Simulation summary

Task: estimate the WC result for LuY (space group P$\bar{3}$m1) (4 + 4 superlattice).
Answer: density of states within about 0.4 eV of the Fermi energy 1.640 states/eV per atom